Q: What does DFT-HSE06 give for Co3Al2Ga in P-3m1?
A: The density of states within about 0.4 eV of the Fermi level is 0.274 states/eV per atom.

Q: What does DFT-r2SCAN give for Nb5VAl2 in I4/mmm?
A: The density of states within about 0.4 eV of the Fermi level is 0.699 states/eV per atom, the highest zone-centre vibration of the computed cell is 321.3 cm⁻¹ and the energy of mixing from V3Al and Nb3Al in the P4/mmm structure is 29.23 meV/atom.

Task: estimate the AM05 result for MgFe2O3 in C2/m (remark: not the ground state).
Answer: density of states within about 0.4 eV of the Fermi level 0.741 states/eV per atom and largest spin moment on one atom 3.364 μB

Q: What does OFR2 give for Al2Ge2Se3S in Fmm2?
A: The density of states within about 0.4 eV of the Fermi level is 0.217 states/eV per atom.

Q: What does DFT (LDA) give for ZnPt2Si2 in C2/m?
A: The density of states within about 0.4 eV of the Fermi level is 0.272 states/eV per atom.

Task: estimate the HISS result for SrRu2SiP in I4mm.
Answer: density of states within about 0.4 eV of the Fermi level 0.308 states/eV per atom

Task: estimate the optB86b-vdW result for ZrNbN2 in P-6 (on the lattice of ZrWN2).
Answer: density of states within about 0.4 eV of the Fermi level 0.419 states/eV per atom

Q: What does DFT-PBEsol give for Ni2InSn in P4/mmm?
A: The density of states within about 0.4 eV of the Fermi level is 0.375 states/eV per atom, the shear modulus (Hill average) is 34.00 GPa, the Young's modulus (Hill average) is 93.99 GPa, the highest zone-centre vibration of the computed cell is 196.6 cm⁻¹, the Poisson's ratio (Hill average) is 0.382 and the longitudinal speed of sound in a polycrystal is 4.307 km/s.

Task: estimate the DFT-r2SCAN result for TaW2MoSi8 in Cmmm.
Answer: density of states within about 0.4 eV of the Fermi level 0.192 states/eV per atom

Task: estimate the DFT-PBEsol result for LaPtSn in P-6m2.
Answer: density of states within about 0.4 eV of the Fermi level 0.553 states/eV per atom and highest zone-centre vibration of the computed cell 188.8 cm⁻¹

Task: estimate the DFT-PBEsol result for CuPbSb in P213.
Answer: density of states within about 0.4 eV of the Fermi level 0.528 states/eV per atom and highest zone-centre vibration of the computed cell 188.8 cm⁻¹

Task: estimate the r2SCAN+D3(BJ) result for TaWTi2S8 in P3m1.
Answer: density of states within about 0.4 eV of the Fermi level 0.354 states/eV per atom

Task: estimate the AM05 result for W2V4C5Si in P3m1.
Answer: density of states within about 0.4 eV of the Fermi level 0.654 states/eV per atom

Task: estimate the DFT-HSE06 result for Sc5P4As in Immm.
Answer: density of states within about 0.4 eV of the Fermi level 0.085 states/eV per atom

Q: What does DFT-r2SCAN give for In4AuSb2As3 in Imm2?
A: The density of states within about 0.4 eV of the Fermi level is 0.401 states/eV per atom, the highest zone-centre vibration of the computed cell is 214.5 cm⁻¹ and the energy of mixing from In4AuSb5 and In4AuAs5 in the Imm2 structure is 3.105 meV/atom.

Task: estimate the HSEsol result for Hf2Te3Se in Cm.
Answer: density of states within about 0.4 eV of the Fermi level 0.109 states/eV per atom